Calculated properties

LDA gives a neutral nitrogen self-interstitial in ordered Sc0.5In0.5N in P3m1, trigonal (simulation box of 36 atoms) a calculated widest gap near the Fermi level of 0.774 eV and a calculated gap between filled and empty levels of 0.265 eV.